orthorhombic Mn3N4 in #62 / r²SCAN / Mn 3d partial density of states at the Fermi level per eV per Mn atom 0.33 / N 2p partial density of states at the Fermi level per eV per N atom 0.074
triclinic RuSrO4Cl in #2 / r²SCAN / ruthenium 4d occupation number per atom 5.2 / mean energy of the filled ruthenium 4d states measured from the valence band edge -6.78 eV / chlorine 3p occupation number per atom 5.7 / mean energy of the filled chlorine 3p states measured from the valence band edge -1.69 eV / oxygen 2p occupation number per atom 4.7 / mean energy of the filled oxygen 2p states measured from the valence band edge -4.12 eV